Simulation summary

Within r²SCAN+rVV10, the reaction O-Si(SiCl3)Cl(OH)* + H2O → O-Si(SiCl3)(OH)2* + HCl (co-reactant's ligand exchange; following O-H* + Si2Cl6 → O-Si(SiCl3)Cl2* + HCl and then O-Si(SiCl3)Cl2* + H2O → O-Si(SiCl3)Cl(OH)* + HCl; the grafted Si is bonded to one O of the surface; SiCl3 = trichlorosilyl) on α-cristobalite SiO₂(101) at a hydroxyl coverage of 4.9 nm⁻² (one OH per silanol Si) (in-plane supercell area of 1.63 nm²) is found to have a Hirshfeld charge on the reacting Cl atom in the transition state of -0.32 e, a post-reaction HOMO level of the slab relative to E_vac (any gaseous by-product removed) of -7.77 eV, a lowest unoccupied energy level of the product slab with respect to vacuum, without any gaseous by-product of -1.86 eV and a μ_after − μ_before for the surface in this step (per cell, outward component, without any gaseous product) of -0.19 e Å.